compound  case  functional  Bader charge of Ru (ground state) [e]  Bader charge of Ru (with the core hole, counting its charge) [e]
Ru(0001), with a quarter layer of O in hcp hollows (2×2)  surface Ru atom (bonded to 9 Ru, and to O of the adsorbate; 1.2 Å below the adsorbate-free surface's top heavy atom) beside intact adsorbed EtCOOH, coverage 0.99 per nm²  r2SCAN on r2SCAN+rVV10 geometries  0.19  -0.12
bare RuAl(110)  surface Ru atom (bonded to 6 Al and 4 Ru, and to C and Al of the adsorbate; 0.2 Å above the adsorbate-free surface's top heavy atom; one of 2 alike) beside intact adsorbed AlMe3, coverage 1.00 per nm²  r2SCAN on r2SCAN+rVV10 geometries  -1.77  -1.56